Calculated properties

glassy InGaZnO$_4$, Ga atom (bonded to 4 O; 2.57 Å from the defect) at an O vacancy (charge +2; the missing O was bonded to 2 In and 1 Ga; nearest metals Ga at 2.1 Å, In at 2.5 Å, In at 2.5 Å, Ga at 2.6 Å and Ga at 3.3 Å) / r2SCAN (remark: such values missed their lab check; a learned potential made the glass) / NQCC C_Q for Ga-71 12.9 MHz / EFG tensor asymmetry 0.84
one H sitting in an O vacancy of amorphous In-Ga oxide having In:Ga = 1:1 / r2SCAN (remark: a learned potential made the glass; not checked against measurements) / standard deviation over vacancy sites of the energy change per H on trapping H from H$_2$ gas, charge 0 for the empty and +1 for the filled vacancy, Fermi level at the conduction band minimum (CBM) 0.41 eV / standard deviation over vacancy sites of the energy change per H on trapping H from H$_2$ gas, charge +2 for the empty and +1 for the filled vacancy, Fermi level at the conduction band minimum (CBM) 0.49 eV
amorphous Ga2O3, Ga atom (bonded to 4 O; 2.75 Å from the defect) at interstitial H (charge -1; as H on metal; nearest metals Ga at 1.6 Å, Ga at 2.3 Å, Ga at 2.6 Å, Ga at 2.7 Å and Ga at 3.1 Å) / HSE06 on r²SCAN geometries (remark: such values missed their lab check; a learned potential made the glass; usually not the lowest form at this charge; includes a lasting rearrangement of the glass) / NQCC C_Q for Ga-71 13.7 MHz
the reaction NH* → H* + N* on Al/Ni-terminated NiAl(110) / optB88-vdW//rev-vdW-DF2 (remark: the same calculation in rev-vdW-DF2 missed its lab check) / forward barrier E$_a$,fwd, referenced to the adsorbed reactant 1.82 eV
B-precovered Mo(110) (23.2 B per nm²) with adsorbed MoF$_6$, cell cross-section 1.12 nm^2 / rev-vdW-DF2 (remark: this method missed its lab check on clean surfaces; it binds differently on the clean surface) / weakening of adsorption relative to the clean surface (positive if weaker) 2.20 eV
elementary step SiH$_2$CH$_3$* → CH$_3$* + SiH$_2$* over the Si termination of hexagonal MoSi$_2$(10$\bar{1}$1) / optB88-vdW//rev-vdW-DF2 (remark: not checked against measurements) / reaction energy with each species adsorbed separately -0.04 eV
2H-MoS2 (P63/mmc) with Nb on 2% of the Mo sites (3.7×10²⁰ cm⁻³), bulk layered crystal, periodic array of neutral dopants, at the undoped r2SCAN+rVV10 lattice, no spin-orbit coupling / TASK on r²SCAN+rVV10 geometries (remark: the same calculation in HSE06 missed its lab check) / rigid-band optical effective mass of the undoped host along the c axis at the same hole density 0.874 m_0 / m$_{opt}$,⊥c of the pristine host under rigid-band hole doping to the same carrier concentration 0.703 m_0
gas-phase reaction Ru(MeCp)(dmpd) + H2 → Ru(dmpd)H + MeCpH, dmpd: 2,4-dimethylpentadienyl / ωB97M(2)//PBE0-D3(BJ) (remark: not checked against measurements) / 298 K reaction enthalpy 331.4 kJ mol⁻¹
gas-phase dissociative electron attachment e⁻ + Nb(NtBu)Cl → Nb(NtBu)⁻ + Cl / PBE0-D3(BJ)//ωB97X-D3(BJ) (remark: not checked against measurements) / thermodynamic threshold (T = 0 K) 3.93 eV
an isolated pair of neutral Na and Nb atoms, lowest electronic state found, positive if the Nb end is positive / scalar-relativistic r²SCAN / dipole moment at a separation of 1.8 Å -0.10 D / dipole moment at a separation of 2 Å -2.83 D / dipole moment at a separation of 2.2 Å -2.89 D / dipole moment at a separation of 2.4 Å -3.07 D / dipole moment at a separation of 2.6 Å -1.67 D
carbon-doped oxide (SiCOH) with one CH3 per Si (amorphous Si$_{22}$C$_{22}$O$_{33}$H$_{66}$ model), reaction Si-O + NH3 → Si-NH2 + H-O of one molecule with one Si-O bond, single typical site: bond length 1.63 Å, Si under attack with 3 O and 1 C neighbors, departing O with 2 Si neighbors and a bond angle of 133° / r²SCAN+rVV10 (remark: this method missed its lab check on reaction energies; the glass is a bond-switching model) / ΔG$_r$ (T = 25 °C, p$_i$ = 1 bar for every gas) 1.08 eV / ΔG$_r$ (T = 400 °C, p$_i$ = 1 bar for every gas) 1.66 eV / ΔG$_r$ (T = 900 °C, p$_i$ = 1 bar for every gas) 2.37 eV
Ti_Ni in δ-Ni$_2$Si(100) (Ni-terminated, 3.8 Å below the surface), lattice constants ordered b < a < c / r²SCAN+rVV10 on rescaled rev-vdW-DF2 geometries (remark: the same calculation in rev-vdW-DF2 missed its lab check on pure metals; the clean slab may be magnetic) / substitution energy of Ti for Ni relative to solid Ti and ferromagnetic bulk Ni 0.66 eV